Calculated properties

| Compound | Space group | System | Method | Remark | Result |
|---|---|---|---|---|---|
| wolframite-type MnMoO4(1 1 0) surface | - | - | r²SCAN+U+rVV10 | - | surface energy 0.91 J/m2 |
| Al2Ge2O7 | P21/c | - | r²SCAN+rVV10 | - | density ρ 4.17 g/cc; formation energy with respect to competing phases 101 meV/atom; cohesive energy per atom 5.68 eV atom⁻¹ |
| SrZrO3 (strontium zirconium oxide) | #160 | - | r²SCAN+rVV10 | - | me* 0.73 m0 |
| Cd2ZnO3 (cadmium zinc oxide) | #44 | (1 3 2)-oriented surface | r²SCAN | - | surface energy 0.95 J/m2 |
| CuCd2AlS4 (copper cadmium aluminum sulfide) | #121 | - | r²SCAN | - | r2SCAN electronic dielectric constant 5.75 |
| Cu2B2SeS3 | C2 | - | HSE06 with spin-orbit coupling where it matters, averaged at 300 K, over all directions | - | direction-averaged hole mass from HSE06 0.61 m0 |
| Ba5Rh14B10 (barium rhodium boride) | #69 | - | r²SCAN | - | ΔHf -0.52 eV atom⁻¹ |
| HfTiNbC3 | Imm2 | (103) surface | r²SCAN | - | surface energy 1.63 J/m2 |
| orthorhombic LiMgN | - | - | HSE | - | magnetic moment per atom 0.00 μB/atom |
| Y4TiN5 (yttrium titanium nitride) | #79 | (1 3 0)-oriented surface | r²SCAN | - | work function φ 1.85 eV |
| Pd5B (palladium boride) | #14 | nickel in an interstitial position (Ni_{i}) | r²SCAN | - | binding energy for single-Ni insertion -2.51 eV; change in cell volume induced by one extra nickel atom 18.0 Å3; net spin moment change of the simulation cell after inserting one nickel atom 1.82 μB |
| Y2GaGe2 (yttrium gallium germanide) | #71 | (1 2 1)-oriented surface | r²SCAN | - | surface energy 1.00 J/m2 |
| Ba4Bi2O (barium bismuth oxide) | #107 | (1 0 0)-oriented surface | r²SCAN | a learned potential puts a cut that couldn't be used 0.16 J/m² lower | χ (semilocal DFT) 1.82 eV; IE (semilocal DFT) 2.74 eV |
| Mn5Ge2Si | #63 | - | r²SCAN | - | cell volume per atom 13.5 Å³ per atom |
| Ba8Zn7Pd(CO3)8F16 | P-6 | - | HSE | - | calculated Eg 2.93 eV |
| intermetallic Fe3Ni3Pt2 | #47 | - | r²SCAN | - | cell volume per atom 12.4 Å³ per atom |